{"formula": "ordered In0.8Al0.2Sb", "sg": "I-4m2", "xc": "r²SCAN", "density [g/cm³]": 5.353, "mean distance to the nearest neighbour [Å]": 2.792, "lattice constant a [Å]": 4.583, "lattice constant c [Å]": 32.35, "mean distance from the Sb site to its 4 nearest neighbours [Å]": 2.806}
{"formula": "MgY2InO", "sg": "P4/mmm", "xc": "r²SCAN", "density [g/cm³]": 5.030, "mean distance to the nearest neighbour [Å]": 2.566, "mean distance from Y to its 2 nearest neighbours [Å]": 2.337, "mean distance from In to its 2 nearest neighbours [Å]": 2.515}
{"formula": "ordered In0.5Ga0.5P", "sg": "P3m1", "xc": "r²SCAN", "density [g/cm³]": 4.455, "mean distance to the nearest neighbour [Å]": 2.414, "lattice constant a [Å]": 4.002, "lattice constant c [Å]": 6.624, "mean distance from the P site to its 4 nearest neighbours [Å]": 2.464}
{"formula": "NaHClF", "sg": "Pmn21", "xc": "r²SCAN", "density [g/cm³]": 2.044, "mean distance to the nearest neighbour [Å]": 1.558, "lattice constant a [Å]": 3.924, "lattice constant b [Å]": 4.963, "lattice constant c [Å]": 6.545}
{"formula": "In4HfO8", "sg": "C2/m", "xc": "r²SCAN", "density [g/cm³]": 6.673, "mean distance to the nearest neighbour [Å]": 2.060, "lattice constant b [Å]": 3.332, "β of the conventional cell [°]": 124.6, "mean distance from the Hf site to its 6 nearest neighbours [Å]": 2.102}
{"formula": "CaMg6La", "sg": "P-6m2", "xc": "r²SCAN", "density [g/cm³]": 2.463, "mean distance to the nearest neighbour [Å]": 3.270, "lattice constant a [Å]": 6.933, "lattice constant c [Å]": 5.261, "mean distance from the La site to its 12 nearest neighbours [Å]": 3.419}
{"formula": "Mg3Pt2Au", "sg": "P4/mmm", "xc": "r²SCAN", "remark": "doubtful", "density [g/cm³]": 11.33}
{"formula": "ZnSnSSe", "sg": "P2/m", "xc": "r²SCAN", "density [g/cm³]": 5.685, "mean distance to the nearest neighbour [Å]": 2.702, "lattice constant a [Å]": 6.784, "lattice constant b [Å]": 3.930, "lattice constant c [Å]": 6.841, "β of the conventional cell [°]": 109.1}
{"formula": "ordered In0.75Ga0.25As", "sg": "Amm2", "xc": "r²SCAN", "density [g/cm³]": 5.201, "mean distance to the nearest neighbour [Å]": 2.556, "lattice constant a [Å]": 4.245, "lattice constant b [Å]": 10.48, "lattice constant c [Å]": 10.25, "mean distance from In to its 4 nearest neighbours [Å]": 2.637}
{"formula": "In4Te3", "sg": "R-3m", "xc": "PBEsol", "density [g/cm³]": 6.770, "mean distance to the nearest neighbour [Å]": 3.049, "lattice constant a [Å]": 4.299, "lattice constant c [Å]": 38.72, "mean distance from the In site to its first shell of neighbours [Å]": 3.083}
{"formula": "BeSe2", "sg": "C2/m", "xc": "PBEsol", "density [g/cm³]": 4.998, "mean distance to the nearest neighbour [Å]": 2.395, "lattice constant a [Å]": 6.195, "lattice constant b [Å]": 3.739, "lattice constant c [Å]": 5.214, "β of the conventional cell [°]": 113.3}
{"formula": "HgAsP", "sg": "P3m1", "xc": "PBEsol", "density [g/cm³]": 7.117, "mean distance to the nearest neighbour [Å]": 2.713, "lattice constant a [Å]": 3.399, "mean distance from the As site to its 3 nearest neighbours [Å]": 2.370}
{"formula": "Hf3Ni2IrCu3Al3", "sg": "Imm2", "xc": "r²SCAN", "density [g/cm³]": 10.63, "mean distance to the nearest neighbour [Å]": 2.617, "lattice constant a [Å]": 4.355, "lattice constant b [Å]": 13.00, "lattice constant c [Å]": 6.161, "mean distance from Ir to its 8 nearest neighbours [Å]": 2.701}
{"formula": "Ca2Au2AsBi", "sg": "P3m1", "xc": "PBEsol", "density [g/cm³]": 9.042, "mean distance to the nearest neighbour [Å]": 2.848, "lattice constant a [Å]": 4.606, "lattice constant c [Å]": 7.577, "mean distance from the Bi site to its 3 nearest neighbours [Å]": 2.789}
{"formula": "PbCd4Te2Se3", "sg": "Cm", "xc": "r²SCAN", "density [g/cm³]": 5.829, "mean distance to the nearest neighbour [Å]": 2.716, "lattice constant a [Å]": 22.58, "lattice constant b [Å]": 4.528, "lattice constant c [Å]": 6.534, "β of the conventional cell [°]": 101.5}
{"formula": "WAu3", "sg": "P4/nmm", "xc": "r²SCAN", "density [g/cm³]": 18.70, "mean distance to the nearest neighbour [Å]": 2.784, "lattice constant a [Å]": 3.369, "lattice constant c [Å]": 12.12, "mean distance from the W site to its 9 nearest neighbours [Å]": 2.785}